DFT results

With rev-vdW-DF2//r²SCAN+rVV10, we obtain for the etch step *Zr + *OH + HCl(g) → *Zr-Cl + H2O(g) (HCl turning OH into H2O; once the site has reacted with 1 HCl) on clean (-111) facet of m-ZrO2 (1.33 nm² cell) (remark: not checked against measurements; other bonds change too) an overall energy barrier, desorption included (largest energy rise from any state to any later state) of 0.56 eV.
Calculations on the etch step (*O)3Si(SH) + HF(g) + H2O(g) → (*O)2SiF(SH) + *OH + H2O(g) (HF breaking the Si-O back bond, with H2O as the proton's relay) on SiO2(101) surface in the α-cristobalite phase with a silanol number of 4.9 OH/nm² (single silanols) (1.63 nm² cell) with RPBE//r²SCAN+rVV10 (remark: r2SCAN+rVV10 missed its lab check on barriers; a better way to the gas may need less) yield an overall activation energy (maximum energy rise from any state to any later state, desorption included) of 1.81 eV.
With rev-vdW-DF2//r²SCAN+rVV10, we obtain for the reaction O-AlMe2* + O → O-AlMe(CH2)* + OH (hydrogen abstraction by a radical; following O-H* + AlMe3 → O-AlMe2* + CH4; the grafted Al is bonded to one O and one OH of the surface) on hydroxylated α-Al2O3(0001), with 15.3 bridging OH per nm² (1.37 nm² cell) (remark: not checked against measurements; its electronic state is in doubt; no saddle was found) an overall activation energy, largest rise from any state to a later one, with desorption included of 0.60 eV.
Calculations on the reaction H* + H* → H2(g) (recombinative desorption) at two neighbouring atoms of a step's edge (Ge-H and Ge-H) on H-covered Si(001)-2×1 with unrebonded SB steps (4.73 nm² cell) with HSE06-D3(BJ)//r²SCAN+rVV10 with a ωB97M-V cluster correction (remark: r2SCAN+rVV10 missed its lab check on barriers; a spin crossing wasn't calculated; a state with two lone dangling bonds may have a lower, spin-polarized form; includes a rearrangement after desorption) yield an overall activation energy, largest rise from any state to a later one, with desorption included of 2.25 eV.
With rev-vdW-DF2//r²SCAN+rVV10, we obtain for the etch step *AlF2 + *F → AlF3(g) (the Al is an adatom, and takes F from the terrace) on Al(111) with a terrace F density of 0.9 per nm² (1.10 nm² cell) (remark: not checked against measurements; no saddle was found) an overall energy barrier, desorption included (largest energy rise from any state to any later state) of 1.40 eV.
With r²SCAN+rVV10, we obtain for the ligand transfer F* + GaCl3 → Cl* + GaFCl2, which hands Cl to a top Ga atom (originally bonded to 3 F and 2 O) on fluorinated beta-Ga2O3(010), 11.6 F/nm² (1.37 nm² cell) (remark: this method missed its lab check on barriers; a higher saddle may lie on the way; a lower path may exist; the ligand ends on another atom; the surface is metastable, as it has a lower form) an overall energy barrier, desorption included (largest energy rise from any state to any later state) of 2.02 eV.
With r²SCAN+rVV10 on rescaled rev-vdW-DF2 geometries, we obtain for B in-diffusion at Mo(321) (stepped surface) (1.8 B atoms/nm², from its most stable site up to 2.15 Å deep to that 2.15 to 4.3 Å deep) (remark: not checked against measurements) an overall activation barrier E_a (not ZPE-corrected) of 2.04 eV.
With rev-vdW-DF2, we obtain for inward diffusion of B at the Ni/Si-terminated NiSi(111) surface (axes b < a < c, 1.3 B atoms/nm², from its most stable site on the surface to that up to 2.15 Å deep) (remark: not checked against measurements) an overall activation barrier E_a (not ZPE-corrected) of 0.94 eV, a zero-point energy correction to the barrier of -0.01 eV and a pre-exponential factor at 300 °C of 5.6e+12 s⁻¹.